Crystal  Space group  System  experiment  Theory  Remark  Result
Ta3Sn  P4/mmm  Bi substituting for Sn, 1 in 8  -  HISS  -  D(E) averaged from about 0.4 eV below to about 0.4 eV above E$_{F}$ 0.526 states/eV per atom
AuSnSb  P3m1  neutral Sb vacancy, 27-atom cell, from the pure elements  -  OFR2  doubtful: it includes the strain energy of another functional's geometry  defect formation energy 1.02 eV
PdAuNiSn$_{2}$ intermetallic  P3m1  lead atom occupying a tin lattice site (next to 3 Ni and 3 Pd), 1 in every 12 substituted  -  rMS-RPBEl  -  D(E) averaged from about 0.4 eV below to about 0.4 eV above E$_{F}$ 0.376 states/eV per atom
rutile WO$_{2}$ (101)  -  9.4-Å-thick slab  WO2 (P21/c): work function = 4.95 eV  r2SCAN+SOC  -  electron work function 3.86 eV
NiIrCu$_{12}$ intermetallic  P$\bar{1}$  -  -  vdW-DF  doubtful: it includes the strain energy of another functional's geometry  formation energy per atom 0.08 eV atom⁻¹
ordered YCuGe$_{0.5}$Sn$_{0.5}$ (11$\bar{2}$0)  P3m1  4.4-Å-thick slab  -  r2SCAN+SOC  doubtful: it includes the strain energy of another functional's geometry  surface energy σ 1.33 J/m^2
Ta2NbSiC4  P3m1  (11-20) surface, 6.6 Å film  -  SOGGA  -  calculated E$_{gap}$ 0.00 eV
TiNbAlC  P-3m1  Hf substituting for Ti, 25% Hf  -  rev-vdW-DF2  -  D(E) averaged from about 0.4 eV below to about 0.4 eV above E$_{F}$ 0.349 states/eV per atom
HfTa$_{3}$C$_{2}$As$_{2}$  P3m1  lead atom occupying an arsenic lattice site (next to 3 Hf and 3 Ta), 1 in every 8 substituted  -  PBEsol  -  substitution energy 2.65 eV
lanthanum scandium oxide (La$_{3}$ScO$_{6}$)  Amm2  (010) surface plane, 14.0-Å-thick slab  -  r2SCAN  doubtful: the cell's symmetry or starting geometry may have kept it from a lower structure  calculated direct band gap 3.268 eV
Ti3Pt  Pm-3n  As substituting for Ti, 1 in 24  -  r2SCAN  -  substitution energy -0.29 eV
titanium aluminum tin carbide (Ti$_{4}$AlSnC$_{2}$)  P$\bar{6}$m2  (11$\bar{2}$0) surface plane, 6.2-Å-thick slab  -  r2SCAN  -  electron work function 3.54 eV
cesium potassium bromide (CsK$_{2}$Br$_{3}$)  Immm  (010) surface plane, 6.9-Å-thick slab  -  HSE06  -  electron affinity χ 1.20 eV
ordered Sn$_{0.3}$Ge$_{0.1}$Si$_{0.6}$  R3m  aluminum atom occupying a tin lattice site (site 2 of 3), 1 in every 12 substituted  -  MACE-MPA-0 (machine-learned potential)  -  substitution energy -0.06 eV
ordered In$_{0.8}$Ga$_{0.2}$Te$_{0.6}$Se$_{0.4}$ (010)  R3m  4.2-Å-thick slab  -  LDA  doubtful: it includes the strain energy of another functional's geometry  surface energy σ 0.31 J/m^2
TeAsI  C2/m  antimony atom occupying an arsenic lattice site, 1 in every 12 substituted  -  vdW-DF3-opt2  doubtful: it includes the strain energy of another functional's geometry  substitution energy -0.29 eV
ruthenium thallium fluoride (RuTlF$_{6}$)  R$\bar{3}$m  (11$\bar{2}$0) surface plane, 11.6-Å-thick slab  -  r2SCAN  -  electron affinity χ 6.87 eV
ordered Hf$_{0.5}$Zr$_{0.5}$Sb$_{0.5}$As$_{0.5}$  P$\bar{6}$m2  -  -  PBEsol  -  elastic constant C$_{33}$ 188.1 GPa; elastic constant C$_{44}$ 116.6 GPa; ν$_{H}$ 0.277; polycrystalline P-wave velocity 4.740 km s⁻¹; speed of sound (shear waves, polycrystal) 2.631 km s⁻¹; Debye temperature Θ$_{D}$ from the average sound velocity 314.3 K
NbSn$_{2}$ intermetallic  I4/mmm  (100) surface plane, 3.6-Å-thick slab  -  AM05  doubtful: it includes the strain energy of another functional's geometry  surface energy σ 1.46 J/m^2
TaMoS2Te2  -  Nb substituting for Ta in a sheet, 1 in 6  -  HSE06  doubtful: the cells may differ in a second way, such as a distortion that only some of them made, so their differences needn't come from the stated change  D(E) averaged from about 0.4 eV below to about 0.4 eV above E$_{F}$ 0.348 states/eV per atom
calcium palladium oxide (Ca$_{2}$PdO$_{3}$)  Immm  -  -  r2SCAN  -  V/N 13.2 Å^3/atom
Sr2AuIn3  Cm  neutral In vacancy (site 2 of 3), 24-atom cell  -  HSE06  -  D(E) averaged from about 0.4 eV below to about 0.4 eV above E$_{F}$ 0.444 states/eV per atom
UMnO4  Imma  -  -  HSE06  -  calculated electronic gap between occupied and empty levels 1.079 eV; largest on-site spin moment 4.447 μB
RbMnSe2  I-4m2  (100) surface, 5.9 Å film  -  PBEsol+SOC  -  electron work function 3.64 eV